Simulation summary

a single Ag adatom on bare α-quartz SiO2(0001), closed by siloxane bridges | transition-state theory on rev-vdW-DF2 (remark: the same calculation in r2SCAN+rVV10 missed its lab check on barriers; the search for paths was incomplete; the prefactor is assumed, and may be tenfold off; only a scale, as the barrier is under 3 kT) | site-to-site jump frequency per path along the second-easiest direction at 25 °C: 1.9e+12 s⁻¹ | site-to-site jump frequency per path along the second-easiest direction at 100 °C: 3e+12 s⁻¹ | site-to-site jump frequency per path along the second-easiest direction at 250 °C: 5.5e+12 s⁻¹ | site-to-site jump frequency per path along the second-easiest direction at 400 °C: 8.2e+12 s⁻¹
single Na adatom on Si(100)-(2×1), with one OH and one H on each dimer, and every OH on the same side of the row | transition-state theory on PBEsol with r²SCAN+rVV10's prefactor (remark: the same calculation in r2SCAN+rVV10 missed its lab check on barriers; a lower route may have been missed) | site-to-site jump frequency per path along the second-easiest direction at 25 °C: 0.049 s⁻¹ | site-to-site jump frequency per path along the second-easiest direction at 100 °C: 28 s⁻¹ | site-to-site jump frequency per path along the second-easiest direction at 250 °C: 40000 s⁻¹ | site-to-site jump frequency per path along the second-easiest direction at 400 °C: 2.2e+06 s⁻¹